1. ZnV4C2S (space group P-6m2, hexagonal): r2SCAN+SOC electronic density of states near the Fermi level (within about 0.2 eV) 0.674 states/eV per atom
2. Sn2SiGe3 (space group P3m1, trigonal): DFT-LDA electronic density of states near the Fermi level (within about 0.2 eV) 0.058 states/eV per atom